DFT results

a mean-field microkinetic model on optB88-vdW//rev-vdW-DF2 (worse than guessing on published processes) run on thermal ALD of Ru on Ru(10-15) using (ethylbenzene)(1,3-cyclohexadiene)Ru(0) followed by HCOOH, doses: 10 Pa for 2 s then 100 Pa for 10 s, with 5 s purges, PhEt: ethylbenzene, chd: 1,3-cyclohexadiene (remark: this model missed its lab check; every site acts as a step edge in the model; the precursor already loosens a ligand as it lands; the model has no sink for the precursor's carbon, so any that stays limits growth; unlimited, CVD-like growth from an endless supply of gas) finished: net Ru growth per cycle (100 °C) = 0.34 atoms/nm², net Ru growth per cycle (200 °C) = 8.5 atoms/nm²
a mean-field microkinetic model on optB88-vdW//rev-vdW-DF2 (worse than guessing on published processes) run on thermal ALD of RuSi on Ru/Si-terminated CsCl-type RuSi(110) from Ru(chd)(CO)3, then Si2H6, doses: 10 Pa for 2 s then 100 Pa for 10 s, with 5 s purges, chd: 1,3-cyclohexadiene (remark: this model missed its lab check; growth from the precursor alone may be false; the model has no sink for the precursor's carbon, so any that stays limits growth; no growth of RuSi, with solid SiC favoured; that may be false, as this functional puts deposition too far uphill) finished: net Ru growth per cycle (100 °C) = 0.00 atoms/nm², net Si growth per cycle (100 °C) = 0.00 atoms/nm², net Ru growth per cycle (200 °C) = 0.00 atoms/nm², net Si growth per cycle (200 °C) = 0.00 atoms/nm², net Ru growth per cycle (300 °C) = 0.058 atoms/nm², net Si growth per cycle (300 °C) = 0.087 atoms/nm²